Calculated properties

Within r2SCAN meta-GGA, orthorhombic Sr₄Pt₃Ge (strontium platinum germanide) (Pmm2, no. 25) is found to have an imaginary part of the dielectric constant due to interband transitions at 3 eV of 8.0 and an imaginary part of the dielectric constant due to interband transitions at 5 eV of 5.4.

orthorhombic Sr-Ir-Al compound SrIr₂Al₅ (Immm, no. 71) was studied in r2SCAN meta-GGA, where its imaginary part of the dielectric constant due to interband transitions at 0.5 eV equals 62, its imaginary part of the dielectric constant due to interband transitions at 0.75 eV equals 44, its imaginary part of the dielectric constant due to interband transitions at 1 eV equals 32, its imaginary part of the dielectric constant due to interband transitions at 1.25 eV equals 28, its imaginary part of the dielectric constant due to interband transitions at 1.5 eV equals 20 and its imaginary part of the dielectric constant due to interband transitions at 2 eV equals 11.

rhombohedral Sb₂Po₂Se (R-3m, no. 166) was studied in r2SCAN+rVV10, where its imaginary part of the dielectric constant due to interband transitions at 3 eV equals 17 and its imaginary part of the dielectric constant due to interband transitions at 5 eV equals 1.9.

Within r2SCAN meta-GGA, orthorhombic Ba₂PtIrN₂ (barium platinum iridium nitride) (Pmmm, no. 47) is found to have an imaginary part of the dielectric constant due to interband transitions at 0.5 eV of 20, an imaginary part of the dielectric constant due to interband transitions at 0.75 eV of 13, an imaginary part of the dielectric constant due to interband transitions at 1 eV of 13, an imaginary part of the dielectric constant due to interband transitions at 1.25 eV of 5.9, an imaginary part of the dielectric constant due to interband transitions at 1.5 eV of 3.8 and an imaginary part of the dielectric constant due to interband transitions at 2 eV of 4.5.

Within r2SCAN meta-GGA, Sc4RhZn2Ga (R-3m) is found to have an imaginary part of the dielectric constant due to interband transitions at 0.5 eV of 62, an imaginary part of the dielectric constant due to interband transitions at 0.75 eV of 46, an imaginary part of the dielectric constant due to interband transitions at 1 eV of 23, an imaginary part of the dielectric constant due to interband transitions at 1.25 eV of 19, an imaginary part of the dielectric constant due to interband transitions at 1.5 eV of 17 and an imaginary part of the dielectric constant due to interband transitions at 2 eV of 14.

Within r2SCAN meta-GGA, orthorhombic V-Ir compound VIr₃ (Pmmn, no. 59) is found to have an imaginary part of the dielectric constant due to interband transitions at 0.5 eV of 30, an imaginary part of the dielectric constant due to interband transitions at 0.75 eV of 36, an imaginary part of the dielectric constant due to interband transitions at 1 eV of 47, an imaginary part of the dielectric constant due to interband transitions at 1.25 eV of 57, an imaginary part of the dielectric constant due to interband transitions at 1.5 eV of 50 and an imaginary part of the dielectric constant due to interband transitions at 2 eV of 49.

La5NbN6 (C2/m) was studied in r2SCAN meta-GGA, where its imaginary part of the dielectric constant due to interband transitions at 3 eV equals 5.5 and its imaginary part of the dielectric constant due to interband transitions at 5 eV equals 9.0.

cubic La-Mg-Co compound La₃MgCo (Pm-3m, no. 221) was studied in r2SCAN meta-GGA, where its imaginary part of the dielectric constant due to interband transitions at 3 eV equals 12 and its imaginary part of the dielectric constant due to interband transitions at 5 eV equals 4.2.

Within r2SCAN meta-GGA, hexagonal Hf₄ZnC₂Bi (P-6m2, no. 187) is found to have an imaginary part of the dielectric constant due to interband transitions at 0.5 eV of 78, an imaginary part of the dielectric constant due to interband transitions at 0.75 eV of 39, an imaginary part of the dielectric constant due to interband transitions at 1 eV of 37, an imaginary part of the dielectric constant due to interband transitions at 1.25 eV of 32, an imaginary part of the dielectric constant due to interband transitions at 1.5 eV of 25 and an imaginary part of the dielectric constant due to interband transitions at 2 eV of 15.

Within r2SCAN meta-GGA, cubic Ca-Y-Pt-Cu compound CaYPtCu (F-43m, no. 216) is found to have an imaginary part of the dielectric constant due to interband transitions at 3 eV of 7.1 and an imaginary part of the dielectric constant due to interband transitions at 5 eV of 8.1.

hexagonal Zr₂ZnN (zirconium zinc nitride) (P6₃/mmc, no. 194) was studied in r2SCAN meta-GGA, where its imaginary part of the dielectric constant due to interband transitions at 0.5 eV equals 16, its imaginary part of the dielectric constant due to interband transitions at 0.75 eV equals 21, its imaginary part of the dielectric constant due to interband transitions at 1 eV equals 31, its imaginary part of the dielectric constant due to interband transitions at 1.25 eV equals 34, its imaginary part of the dielectric constant due to interband transitions at 1.5 eV equals 23 and its imaginary part of the dielectric constant due to interband transitions at 2 eV equals 17.

tetragonal Ta₄CuB (tantalum copper boride) (P4/mcc, no. 124) was studied in r2SCAN meta-GGA, where its imaginary part of the dielectric constant due to interband transitions at 3 eV equals 16 and its imaginary part of the dielectric constant due to interband transitions at 5 eV equals 11.

Within r2SCAN meta-GGA, monoclinic Ni-Ir-Ga compound NiIr₅Ga₆ (P2/m, no. 10) is found to have an imaginary part of the dielectric constant due to interband transitions at 3 eV of 12 and an imaginary part of the dielectric constant due to interband transitions at 5 eV of 7.4.

trigonal Y-In-Sn compound YInSn (P3m1, no. 156) was studied in r2SCAN meta-GGA, where its imaginary part of the dielectric constant due to interband transitions at 0.5 eV equals 75, its imaginary part of the dielectric constant due to interband transitions at 0.75 eV equals 48, its imaginary part of the dielectric constant due to interband transitions at 1 eV equals 29, its imaginary part of the dielectric constant due to interband transitions at 1.25 eV equals 24, its imaginary part of the dielectric constant due to interband transitions at 1.5 eV equals 22 and its imaginary part of the dielectric constant due to interband transitions at 2 eV equals 19.

CaMg3Ni (Cmmm) was studied in r2SCAN meta-GGA, where its imaginary part of the dielectric constant due to interband transitions at 0.5 eV equals 77, its imaginary part of the dielectric constant due to interband transitions at 0.75 eV equals 39, its imaginary part of the dielectric constant due to interband transitions at 1 eV equals 29, its imaginary part of the dielectric constant due to interband transitions at 1.25 eV equals 19, its imaginary part of the dielectric constant due to interband transitions at 1.5 eV equals 17 and its imaginary part of the dielectric constant due to interband transitions at 2 eV equals 15.

orthorhombic TaWS₄ (tantalum tungsten sulfide) (Cmm2, no. 35) was studied in r2SCAN+rVV10, where its imaginary part of the dielectric constant due to interband transitions at 3 eV equals 8.1 and its imaginary part of the dielectric constant due to interband transitions at 5 eV equals 9.2.

Within r2SCAN meta-GGA, tetragonal HfAs₂ (hafnium arsenide) (I4/mcm, no. 140) is found to have an imaginary part of the dielectric constant due to interband transitions at 0.5 eV of 0.02, an imaginary part of the dielectric constant due to interband transitions at 0.75 eV of 2.5, an imaginary part of the dielectric constant due to interband transitions at 1 eV of 12, an imaginary part of the dielectric constant due to interband transitions at 1.25 eV of 13, an imaginary part of the dielectric constant due to interband transitions at 1.5 eV of 11 and an imaginary part of the dielectric constant due to interband transitions at 2 eV of 14.

Within r2SCAN meta-GGA, Pd7Sb3 (C2/m) is found to have an imaginary part of the dielectric constant due to interband transitions at 0.5 eV of 80, an imaginary part of the dielectric constant due to interband transitions at 0.75 eV of 53, an imaginary part of the dielectric constant due to interband transitions at 1 eV of 37, an imaginary part of the dielectric constant due to interband transitions at 1.25 eV of 26, an imaginary part of the dielectric constant due to interband transitions at 1.5 eV of 20 and an imaginary part of the dielectric constant due to interband transitions at 2 eV of 14.

orthorhombic ordered CaGa₁.₅Al₀.₅ (Fmmm, no. 69) was studied in r2SCAN meta-GGA, where its imaginary part of the dielectric constant due to interband transitions at 0.5 eV equals 16, its imaginary part of the dielectric constant due to interband transitions at 0.75 eV equals 13, its imaginary part of the dielectric constant due to interband transitions at 1 eV equals 9.6, its imaginary part of the dielectric constant due to interband transitions at 1.25 eV equals 5.4, its imaginary part of the dielectric constant due to interband transitions at 1.5 eV equals 12 and its imaginary part of the dielectric constant due to interband transitions at 2 eV equals 24.

Within r2SCAN meta-GGA, tetragonal Hf-Co-Ga compound HfCo₂Ga₅ (I4/mmm, no. 139) is found to have an imaginary part of the dielectric constant due to interband transitions at 0.5 eV of 36, an imaginary part of the dielectric constant due to interband transitions at 0.75 eV of 37, an imaginary part of the dielectric constant due to interband transitions at 1 eV of 34, an imaginary part of the dielectric constant due to interband transitions at 1.25 eV of 29, an imaginary part of the dielectric constant due to interband transitions at 1.5 eV of 25 and an imaginary part of the dielectric constant due to interband transitions at 2 eV of 20.

Within r2SCAN meta-GGA, LaIrZn11 (C2/m) is found to have an imaginary part of the dielectric constant due to interband transitions at 0.5 eV of 108, an imaginary part of the dielectric constant due to interband transitions at 0.75 eV of 70, an imaginary part of the dielectric constant due to interband transitions at 1 eV of 49, an imaginary part of the dielectric constant due to interband transitions at 1.25 eV of 39, an imaginary part of the dielectric constant due to interband transitions at 1.5 eV of 32 and an imaginary part of the dielectric constant due to interband transitions at 2 eV of 20.

tetragonal Ni₂La₃Si₂N₃ (I4/mmm, no. 139) was studied in r2SCAN meta-GGA, where its imaginary part of the dielectric constant due to interband transitions at 0.5 eV equals 6.1, its imaginary part of the dielectric constant due to interband transitions at 0.75 eV equals 2.8, its imaginary part of the dielectric constant due to interband transitions at 1 eV equals 3.1, its imaginary part of the dielectric constant due to interband transitions at 1.25 eV equals 2.8, its imaginary part of the dielectric constant due to interband transitions at 1.5 eV equals 5.5 and its imaginary part of the dielectric constant due to interband transitions at 2 eV equals 5.3.

orthorhombic Y-Mg-Ga compound YMgGa₄ (Immm, no. 71) was studied in r2SCAN meta-GGA, where its imaginary part of the dielectric constant due to interband transitions at 0.5 eV equals 46, its imaginary part of the dielectric constant due to interband transitions at 0.75 eV equals 36, its imaginary part of the dielectric constant due to interband transitions at 1 eV equals 36, its imaginary part of the dielectric constant due to interband transitions at 1.25 eV equals 41, its imaginary part of the dielectric constant due to interband transitions at 1.5 eV equals 40 and its imaginary part of the dielectric constant due to interband transitions at 2 eV equals 33.

Within r2SCAN meta-GGA, monoclinic Pt-Ag-Au compound PtAgAu (C2/m, no. 12) is found to have an imaginary part of the dielectric constant due to interband transitions at 0.5 eV of 49, an imaginary part of the dielectric constant due to interband transitions at 0.75 eV of 33, an imaginary part of the dielectric constant due to interband transitions at 1 eV of 27, an imaginary part of the dielectric constant due to interband transitions at 1.25 eV of 22, an imaginary part of the dielectric constant due to interband transitions at 1.5 eV of 21 and an imaginary part of the dielectric constant due to interband transitions at 2 eV of 19.

Within r2SCAN meta-GGA, hexagonal Zr-Au-Al compound ZrAu₃Al₂ (P6₃/mmc, no. 194) is found to have an imaginary part of the dielectric constant due to interband transitions at 0.5 eV of 51, an imaginary part of the dielectric constant due to interband transitions at 0.75 eV of 56, an imaginary part of the dielectric constant due to interband transitions at 1 eV of 49, an imaginary part of the dielectric constant due to interband transitions at 1.25 eV of 31, an imaginary part of the dielectric constant due to interband transitions at 1.5 eV of 26 and an imaginary part of the dielectric constant due to interband transitions at 2 eV of 18.

Within r2SCAN meta-GGA, Pd5PtCu6 (Cmmm) is found to have an imaginary part of the dielectric constant due to interband transitions at 0.5 eV of 34, an imaginary part of the dielectric constant due to interband transitions at 0.75 eV of 31, an imaginary part of the dielectric constant due to interband transitions at 1 eV of 22, an imaginary part of the dielectric constant due to interband transitions at 1.25 eV of 22, an imaginary part of the dielectric constant due to interband transitions at 1.5 eV of 23 and an imaginary part of the dielectric constant due to interband transitions at 2 eV of 19.

monoclinic Sr-Pt-Cu compound Sr₃Pt₂Cu₄ (C2/m, no. 12) was studied in r2SCAN meta-GGA, where its imaginary part of the dielectric constant due to interband transitions at 0.5 eV equals 49, its imaginary part of the dielectric constant due to interband transitions at 0.75 eV equals 17, its imaginary part of the dielectric constant due to interband transitions at 1 eV equals 12, its imaginary part of the dielectric constant due to interband transitions at 1.25 eV equals 11, its imaginary part of the dielectric constant due to interband transitions at 1.5 eV equals 8.8 and its imaginary part of the dielectric constant due to interband transitions at 2 eV equals 11.

monoclinic CuSeS (P2/m, no. 10) was studied in r2SCAN meta-GGA, where its imaginary part of the dielectric constant due to interband transitions at 3 eV equals 7.8 and its imaginary part of the dielectric constant due to interband transitions at 5 eV equals 6.1.

Within r2SCAN+rVV10, ScSe5 (Cmcm) is found to have an imaginary part of the dielectric constant due to interband transitions at 3 eV of 3.8 and an imaginary part of the dielectric constant due to interband transitions at 5 eV of 6.9.

Within r2SCAN meta-GGA, rhombohedral Sc-Mg-Pd compound ScMg₈Pd₆ (R-3, no. 148) is found to have an imaginary part of the dielectric constant due to interband transitions at 0.5 eV of 101, an imaginary part of the dielectric constant due to interband transitions at 0.75 eV of 52, an imaginary part of the dielectric constant due to interband transitions at 1 eV of 33, an imaginary part of the dielectric constant due to interband transitions at 1.25 eV of 23, an imaginary part of the dielectric constant due to interband transitions at 1.5 eV of 15 and an imaginary part of the dielectric constant due to interband transitions at 2 eV of 10.

Within r2SCAN meta-GGA, hexagonal Ta-Mn-Sn compound Ta₆MnSn₂ (P-62m, no. 189) is found to have an imaginary part of the dielectric constant due to interband transitions at 3 eV of 18 and an imaginary part of the dielectric constant due to interband transitions at 5 eV of 13.

tetragonal Ni-Cu-Zn compound NiCu₄Zn₁₅ (P4/mmm, no. 123) was studied in r2SCAN meta-GGA, where its imaginary part of the dielectric constant due to interband transitions at 3 eV equals 12 and its imaginary part of the dielectric constant due to interband transitions at 5 eV equals 5.5.